DFT results

1. PtP2 (space group P-3m1, No. 164): r²SCAN+D3(BJ) formation energy per atom -0.23 eV per atom